Q: What does r2SCAN+rVV10 give for C14H12N2O4S (space group No. 4)?
A: The occupation n_2p per C atom is 2.8, the occupied C 2p band center relative to the valence band maximum is -4.38 eV, the occupation n_1s per H atom is 0.7, the occupied H 1s band center relative to the valence band maximum is -5.53 eV, the occupation n_2p per O atom is 4.6 and the occupied O 2p band center relative to the valence band maximum is -3.37 eV.

Task: estimate the r2SCAN+rVV10 shifted to the HSE06 gap result for C7H11MnN2O4P (space group No. 4).
Answer: refractive index at 589 nm for light polarized along b 1.67, n(589 nm) at 15° from the a axis 1.67 and principal refractive index at 589 nm (axis inclined 14° to c) 1.74